Calculations on CuNi4Al5 (P3m1) (at 2 GPa) with CHGNet 0.3.0 (machine-learned potential) yield a volume per atom of 12.8 Å³ per atom.

With DFT-PBEsol, we obtain for tetragonal PdNiSn (P4/nmm) a lowest zone-centre optic mode frequency (negative when imaginary) of 52.53 cm⁻¹.

With DFT-PBEsol, we obtain for tetragonal Rh$_3$Ni$_3$Cu$_2$Al$_8$ (P4/mmm) a C33 of 226.5 GPa, a C44 of 115.6 GPa, a ν$_H$ of 0.304, a longitudinal wave velocity of the polycrystalline aggregate of 6.413 km/s, an isotropic aggregate V$_S$ of 3.404 km/s and a Debye temperature from elastic constants of 487.0 K.

Calculations on cubic NaRhAs (P2$_1$3) with DFT-PBEsol yield a DOS near E$_F$ (about ±0.4 eV) of 0.596 states/eV per atom.

Calculations on rhombohedral YLuC$_3$N$_6$ (R3) (with the lattice vectors of LuScC$_3$N$_6$) with WC yield a computed band gap E$_g$ of 3.68 eV.

Calculations on tetragonal NpMn$_2$Ge$_2$ (I4/mmm) with HSE12s (remark: not the ground state) yield a computed band gap E$_g$ of 0.00 eV.

Calculations on tetragonal Sc$_2$Ir (I4/mcm) with PET-OMAD-S (machine-learned potential) yield a Voigt–Reuss–Hill shear modulus of 34.52 GPa, a VRH Young's modulus of 93.27 GPa, a C11 of 153.1 GPa, a C12 of 97.37 GPa, a C13 of 60.24 GPa and a C33 of 195.3 GPa.

Calculations on cubic potassium hexahydridosilicate (K$_2$SiH$_6$) (Fm$\bar{3}$m) with DFT-PBEsol yield a Voigt–Reuss–Hill shear modulus of 12.85 GPa, a VRH Young's modulus of 32.14 GPa, a C11 of 37.22 GPa, a C12 of 13.67 GPa and a C44 of 13.61 GPa.

Calculations on orthorhombic W$_3$Nb$_3$Pt$_2$ (Pmm2) with DFT-HSE06 yield a lowest zone-centre optic mode frequency (negative when imaginary) of 60.45 cm⁻¹.

With MACE-MPA-0 (machine-learned potential), we obtain for rhombohedral Co$_3$Al$_2$ (R$\bar{3}$m) (under uniaxial strain of -0.8% in the [0001] direction) an E(ε) − E(0) of 0.662 meV atom⁻¹ and an applied uniaxial stress (σ > 0 for tension) of -2.090 GPa.

With PET-OMat-S (machine-learned potential), we obtain for cubic CaPtSn (P2$_1$3) (remark: without LO-TO splitting) a maximum zone-center phonon frequency (no LO-TO splitting) of 183 cm⁻¹.

With DFT-PBEsol, we obtain for tetragonal gallium selenide (GaSe) (I4/mmm) a DOS near E$_F$ (about ±0.2 eV) of 0.217 states/eV per atom and a mean magnitude of the group velocity on the Fermi surface of 4.521 10⁵ m/s.

With PBEsol+SOC, we obtain for tetragonal Al$_3$NiCu$_2$ (P4mm) a computed band gap E$_g$ of 0.00 eV.

With EV93, we obtain for monoclinic monocalcium aluminate (CaAl$_2$O$_4$) (P2$_1$/m) a computed min. direct gap of 5.818 eV.

With DFT-HSE06, we obtain for trigonal ZrV$_4$Se$_{10}$ (P$\bar{3}$m1) (remark: doubtful: it includes the strain energy of another functional's geometry) a formation energy from the elements of -0.97 eV/atom.

Calculations on tetragonal TiNbMo$_6$ (P4/mmm) (applied [110]–[001] shear of +4.5%) with WC yield a DOS near E$_F$ (about ±0.2 eV) of 0.613 states/eV per atom.

With DFT-r2SCAN, we obtain for monoclinic CsHgAlP$_2$ (C2/m) a mass density of 4.703 g/cm³, an avg. NN distance r$_{NN}$ of 2.602 angstrom, a lattice parameter a of 14.59 angstrom, a lattice parameter b of 4.102 angstrom, a c lattice constant of 10.31 angstrom and a conventional unit cell angle β of 104.8 degrees.

With HISS, we obtain for rhombohedral AgAl$_4$ (R$\bar{3}$m) (under uniaxial strain of -2.4% in the [1$\bar{1}$00] direction) a computed band gap E$_g$ of 0.00 eV.

Calculations on monoclinic C$_{18}$H$_{10}$Cl$_2$N$_2$O$_4$ (P2$_1$/c) (P = 6 GPa) with r2SCAN+D3(BJ) yield a lowest zone-centre optic mode frequency (negative when imaginary) of 58.56 cm⁻¹.

With DFT-HSE06, we obtain for tetragonal CsKH$_2$I$_4$ (I422) a formation energy from the elements of -0.89 eV/atom.

With r2SCAN-L, we obtain for monoclinic La$_6$HfSc$_2$ (C2/m) (ordering with C2/m symmetry, 33% of pairs unlike) a computed band gap E$_g$ of 0.00 eV.

Calculations on hexagonal La$_2$GaAl$_2$Sn (P$\bar{6}$m2) with TM yield a volume per atom of 24.9 Å³ per atom.

With DFT-PBEsol, we obtain for AgCuAu2Sn2 (Immm) (+2% uniaxial strain along [100], other dimensions held) a DOS near E$_F$ (about ±0.2 eV) of 0.335 states/eV per atom, an E(ε) − E(0) of 2.650 meV atom⁻¹ and an applied uniaxial stress (σ > 0 for tension) of 2.428 GPa.

Calculations on Mo4ReS9Te (Cm) ((001) plane strained biaxially by -0.8%) with rVV10 yield a volume per atom of 19.3 Å³ per atom.